Computed values

r2SCAN+rVV10 gives R3m KNO3(11-20) on F-43m ZnTe(110) a W_sep of 0.318 J/m^2, a minimum atom–atom distance between film and substrate of 2.20 Å and an interfacial dipole of -1.53 eV.
r2SCAN+rVV10 predicts that C2/m In2Ge2O7(110) on C2/m Y2Si2O7(110) has a W_sep of 2.40 J/m^2, a minimum atom–atom distance between film and substrate of 2.20 Å and an interfacial dipole of 1.43 eV.
r2SCAN+rVV10 gives orthorhombic IrGe(011)/tetragonal KAgO(110) (remark: this method failed a lab check: work of separation) a W_sep of 0.996 J/m^2.
r2SCAN+rVV10 gives orthorhombic InGaN2(100) [wurtzite (11-20)]/tetragonal ZnSnP2(100), lattice match 2 a W_sep of 1.41 J/m^2, a minimum atom–atom distance between film and substrate of 1.73 Å and an interfacial dipole of -0.982 eV.
r2SCAN+rVV10 predicts that 2L-VSe2Br2 (remark: this method failed a lab check: work of separation) has a work of separation W_sep of 0.232 J/m^2.
r2SCAN+rVV10 predicts that tetragonal NiSi3P4(102)/tetragonal ZrO2(001), lattice match 3 has a W_sep of 0.772 J/m^2, a minimum atom–atom distance between film and substrate of 1.68 Å and an interfacial dipole of 0.152 eV.
r2SCAN+rVV10 predicts that rhombohedral KPrTe2(10-14)/tetragonal SnO2(100) has a W_sep of 1.01 J/m^2, a minimum atom–atom distance between film and substrate of 2.36 Å and an interfacial dipole of -1.33 eV.
r2SCAN+rVV10 gives monoclinic HfZrO4(001) [ferroelectric hafnia (100)]/hexagonal MgTe(10-10) a W_sep of 0.587 J/m^2, a minimum atom–atom distance between film and substrate of 2.00 Å and an interfacial dipole of -0.293 eV.